Simulation summary

According to HSE06+SOC, mobile holes (h⁺) in NaCl-type ScP has a Seebeck coefficient at 900 K and a carrier concentration of 1e+18 cm⁻³ of -13 uV/K, a Seebeck coefficient at 900 K and a carrier concentration of 1e+19 cm⁻³ of -13 uV/K, a Seebeck coefficient at 900 K and a carrier concentration of 1e+20 cm⁻³ of -11 uV/K and a Seebeck coefficient at 900 K and a carrier concentration of 1e+21 cm⁻³ of 7 uV/K.

At the r2SCAN level, Y4N2SeS2 (C2/m) (at 600 K) shows a wavenumber below which vibrational modes carry 50% of the heat current of 63 cm-1 and a wavenumber below which vibrational modes carry 90% of the heat current of 184 cm-1.

At the r2SCAN+SOC level, electron carriers in Sr$_{2}$CuInO$_{3}$S (No. 129) shows a peak relaxation-time-normalized power factor at 300 K of 2.1 ×10¹⁰ W/(m K² s), a peak relaxation-time-normalized power factor at 600 K of 5.5 ×10¹⁰ W/(m K² s) and a peak relaxation-time-normalized power factor at 900 K of 9.1 ×10¹⁰ W/(m K² s).

According to r2SCAN, BaY2MgO5 (Immm) has an ω$_{max}$ of 851 cm-1, a highest Γ-point LO phonon wavenumber of 851 cm-1, an average phonon frequency of 303 cm-1, a Debye temperature from the mean phonon frequency of 582 K, a largest phonon band gap of 111 cm-1 and a zero-point energy of 56.4 meV/atom.

According to r2SCAN+SOC, Cu$_{2}$HgSiTe$_{3}$S (No. 8) (remark: The undoped crystal's own electrons and holes change the coefficient by 10 μV/K or more up to 10¹⁸ per cm³ at 300 K, up to 10¹⁹ at 600 K and up to 10²⁰ at 900 K, and the second set's often at heavier doping and lower temperature too. Those values, of which some even have their sign reversed, hang on the gap, and on giving electrons and holes the same relaxation time. r2SCAN usually makes a gap too narrow. HSE06 gives these bands a gap of 0.70 eV) has an undoped electrical conductivity over relaxation time along the third principal axis at 300 K of 0.017 ×10¹⁸ per Ω m s, an undoped electrical conductivity over relaxation time along the third principal axis at 600 K of 0.28 ×10¹⁸ per Ω m s and an undoped electrical conductivity over relaxation time along the third principal axis at 900 K of 0.97 ×10¹⁸ per Ω m s.

According to r2SCAN and r2SCAN+rVV10, anticotunnite Cs$_{2}$S has an ω$_{LO}$,max of 214 cm-1.

According to r2SCAN+SOC, electron carriers in Ba$_{2}$SiTe$_{4}$ (No. 11) has a Seebeck coefficient at 300 K and a carrier concentration of 1e+18 cm⁻³ of -532 uV/K, a Seebeck coefficient at 300 K and a carrier concentration of 1e+19 cm⁻³ of -335 uV/K, a Seebeck coefficient at 300 K and a carrier concentration of 1e+20 cm⁻³ of -146 uV/K and a Seebeck coefficient at 300 K and a carrier concentration of 1e+21 cm⁻³ of -24 uV/K.

According to r2SCAN+SOC, Ba$_{2}$Ca$_{2}$BiSbS (No. 107) (remark: The undoped crystal's own electrons and holes change the coefficient by 10 μV/K or more up to 10¹⁸ per cm³ at 600 K and up to 10¹⁹ at 900 K, and the second set's often at heavier doping and lower temperature too. Those values hang on the gap, and on giving electrons and holes the same relaxation time. r2SCAN usually makes a gap too narrow. HSE06 gives these bands a gap of 0.56 eV) has an intrinsic carrier conc. (T = 300 K) of 1.7e+15 cm^-3, an intrinsic carrier conc. (T = 600 K) of 3.6e+17 cm^-3 and an intrinsic carrier conc. (T = 900 K) of 3e+18 cm^-3.

At the r2SCAN+SOC level, electron carriers in SnIrS (No. 14) (remark: The undoped crystal's own electrons and holes change the coefficient by 10 μV/K or more up to 10¹⁹ per cm³ at 600 K and up to 10²⁰ at 900 K, and the second set's often at heavier doping and lower temperature too. Those values, of which some even have their sign reversed, hang on the gap, and on giving electrons and holes the same relaxation time. r2SCAN usually makes a gap too narrow. HSE06 gives these bands a gap of 0.70 eV) shows a peak relaxation-time-normalized power factor at 300 K of 11 ×10¹⁰ W/(m K² s), a peak relaxation-time-normalized power factor at 600 K of 32 ×10¹⁰ W/(m K² s) and a peak relaxation-time-normalized power factor at 900 K of 50 ×10¹⁰ W/(m K² s).

At the r2SCAN and r2SCAN+rVV10 level, MgInAlTe$_{4}$ (No. 82) shows an ω$_{LO}$,max of 341 cm-1.

At the r2SCAN+SOC level, electron carriers in wurtzite MgTe shows a highest power factor normalised by the relaxation time at 300 K with a Seebeck coefficient of magnitude no less than 100 microvolts per K of 1.8 ×10¹⁰ W/(m K² s) and a highest power factor normalised by the relaxation time at 600 K with a Seebeck coefficient of magnitude no less than 100 microvolts per K of 68 ×10¹⁰ W/(m K² s).

According to r2SCAN, CuMgRhF$_{6}$ (No. 102) (remark: signs depend on the cell's orientation) has a piezoelectric stress coefficient e$_{15}$ of -0.47 C/m2, a piezoelectric stress coefficient e$_{31}$ of 0.03 C/m2 and a piezoelectric stress coefficient e$_{33}$ of 0.48 C/m2.

At the r2SCAN and HSE06 level, BaCuTe$_{2}$O$_{7}$ (No. 40) shows an ω$_{LO}$,max of 787 cm-1.

According to r2SCAN+SOC, holes in InGa2Sb3 (Cc) (remark: The undoped crystal's own electrons and holes change the coefficient by 10 μV/K or more up to 10¹⁸ per cm³ at 300 K, up to 10¹⁹ at 600 K and up to 10¹⁹ at 900 K, and the second set's often at heavier doping and lower temperature too. Those values, of which some even have their sign reversed, hang on the gap, and on giving electrons and holes the same relaxation time. r2SCAN usually makes a gap too narrow. HSE06 gives these bands a gap of 0.40 eV) has a peak relaxation-time-normalized power factor at 300 K of 4.0 ×10¹⁰ W/(m K² s), a peak relaxation-time-normalized power factor at 600 K of 13 ×10¹⁰ W/(m K² s) and a peak relaxation-time-normalized power factor at 900 K of 26 ×10¹⁰ W/(m K² s).

According to HSE06+SOC, mobile holes (h⁺) in BaLa$_{2}$MgO$_{5}$ (No. 71) has a peak relaxation-time-normalized power factor at 300 K of 18 ×10¹⁰ W/(m K² s), a peak relaxation-time-normalized power factor at 600 K of 28 ×10¹⁰ W/(m K² s) and a peak relaxation-time-normalized power factor at 900 K of 30 ×10¹⁰ W/(m K² s).

At the r2SCAN+SOC level, SeS$_{2}$ (No. 1) shows an undoped Seebeck coefficient at 900 K of -358 uV/K.